Computed values

* BHOC(CH3)(CHC(CH3)(O)) adsorbed on Rh(111): rev-vdW-DF2 shortest B-Rh distance (adsorbate B, surface Rh) 2.09 Å, shortest H-Rh distance (adsorbate H, surface Rh) 1.68 Å, shortest C-Rh distance (adsorbate C, surface Rh) 2.11 Å, shortest O-Rh distance (adsorbate O, surface Rh) 2.17 Å, B–H bond length in the adsorbate 1.46 Å, B–O bond length in the adsorbate 1.38 Å